- amorphous InGaZnO4, O atom (neighbours Ga at 1.89 Å (which has 6 O), In at 2.11 Å (5 O), In at 2.26 Å (4 O); 2.88 Å from the defect) at an O vacancy (charge 0; the missing O was bonded to 2 In and 1 Ga; nearest metals Ga at 1.7 Å, In at 1.9 Å, In at 2.7 Å, In at 3.5 Å and In at 3.6 Å): r2SCAN (remark: not checked against measurements; a learned potential made the glass; with the core hole its sign may differ) O 1s XPS binding energy shift (initial-state approximation) referenced to the mean of all O sites in the defect-free film -0.92 eV, change in the atom's initial-state O 1s binding energy on introducing the defect -0.27 eV